diamond cubic Si (Fd-3m), Sc on Si's site, charge 0, spin 1/2, about Cs symmetry, nucleus: Sc with 4 Si at 2.61 to 2.67 Å, part of the defect, 2.67 Å from the atom with the most spin | r2SCAN on HSE06 geometries (remark: sensitive to the k-mesh) | N↑ − N↓ in the atom's Voronoi cell 0.188 electrons
4H-carborundum, Cl(C), 4H polytype, charge +2, spin 1/2, on the hexagonal site of C, about Cs symmetry, nucleus: Si with 4 C at 1.87 to 1.90 Å, 3.15 Å from the atom with the most spin, mean of 2 alike | HSE06 | N↑ − N↓ in the atom's Voronoi cell 0.014 electrons | s-projected spin magnetization within the atom's PAW sphere 0.002 electrons | spin-up minus spin-down p occupation in the atom's PAW sphere 0.004 electrons | d-orbital spin population in the atom's PAW sphere 0.002 electrons
m-hafnium dioxide, Fe(i), charge -1, spin 1/2, about C1 symmetry, nucleus: Hf with 7 O at 2.04 to 2.25 Å, 4.43 Å from the atom with the most spin | PBEsol on HSE06 geometries | N↑ − N↓ in the atom's Voronoi cell 0.008 electrons